## BN (F-43m), vacancy–S complex (V$_\text{N}$–S$_\text{N}$), charge +1, spin 1/2, about Cs symmetry, nucleus: B with 2 N at 1.55 Å, 1 S at 1.87 Å and 1 B at 2.00 Å, 2.66 Å from the atom with the most spin
HSE06 results
remark: a lower, rearranged state exists; in a test radical the isotropic part was over 25% off the all-electron value
smallest-magnitude ¹¹B A-tensor principal component: 117 MHz
boron-11 HFC principal value (second largest in magnitude): 117 MHz
principal ¹¹B hyperfine coupling constant with the largest absolute value: 150 MHz
core spin-polarisation contribution to the ¹¹B Fermi contact term: -6.76 MHz

## cubic diamond (C), Sn–B complex (Sn$_\text{C}$–B$_\text{C}$), charge 0, spin 1/2, about C3v symmetry, nucleus: B with 3 C at 1.54 Å and 1 Sn at 1.94 Å, part of the defect and with the most spin
HSE06 results
remark: in a test radical the isotropic part was over 25% off the all-electron value
smallest-magnitude ¹¹B A-tensor principal component: 47.4 MHz
boron-11 HFC principal value (second largest in magnitude): 47.4 MHz
principal ¹¹B hyperfine coupling constant with the largest absolute value: 139 MHz
core spin-polarisation contribution to the ¹¹B Fermi contact term: -42.5 MHz